First-principles data

Within r2SCAN+rVV10, Ba3Sb2Se7 (space group C2/c) is found to have an average electron effective mass of 1.50 m_0.
Within r2SCAN+U, the strontium manganese tantalum oxide Sr4MnTaO8 (space group Cmmm) is found to have an average electron effective mass of 1.60 m_0.
Ga2O(PO4) (space group P-1) was studied in DFT-r2SCAN, where its average electron effective mass equals 1.10 m_0.
Within r2SCAN+rVV10, SnN2F4 (space group P-1) is found to have an average electron effective mass of 1.00 m_0.